Calculated properties

cassiterite (SnO$_2$), chromium substitutional on tin, charge 0, spin 1, about D2h symmetry, nucleus: Sn with 6 O at 2.05 to 2.08 Å, 3.16 Å from the atom with the most spin, mean of 2 alike by HSE06 hybrid DFT (remark: the isotropic part lacks core polarization) => a$_{iso}$(¹¹⁹Sn) -174 MHz, A$_{dip}$(¹¹⁹Sn) (A∥ = A$_{iso}$ + 2A_dip) -4.19 MHz